Calculated properties

orthorhombic Zn₂BaO₃ (Immm, No. 71) / r2SCAN / ρ 6.53 g/cc / E_compound − E_competing phases 25 meV atom⁻¹